Computed values

compound, case, method, remark, isotropic hyperfine coupling constant of ¹⁷⁷Hf [MHz], ¹⁷⁷Hf anisotropic hyperfine parameter b (A∥ = a + 2b) [MHz]
baddeleyite-type HfO2, "N_O–Ca_Hf complex, charge +1, spin 1, on the O site with 3 Hf at a mean 2.08 Å, about C1 symmetry, nucleus: Hf with 7 O at 2.06 to 2.30 Å and 1 N at 2.93 Å, 2.93 Å from the atom with the most spin", HSE06, the isotropic part lacks core polarization, 7.32, 0.85